Computed values

## α-cristobalite SiO2(101) surface with 4.9 single silanol groups per nm², O atom (in C4H10AlO4; bonded to C and Al; accepting an H bond from O) of the adsorbed product of the step O-AlMe(OiPr)* + O3 → O-Al(OiPr)(CH2-OOOH)* (earlier: AlMe2(OiPr) monomer binds at O-H and loses Me as CH4), at a coverage of 0.61/nm²
PBEsol ΔSCF on r2SCAN+rVV10 geometries results
remark: its lab check passed, but had no case like this; the product may have lower forms
O 1s core-electron binding energy (CEBE) from the adsorbate-free substrate's vacuum level on a scale anchored to one measured line: 537.02 eV
XPS chemical shift of O 1s from the substrate component: -0.92 eV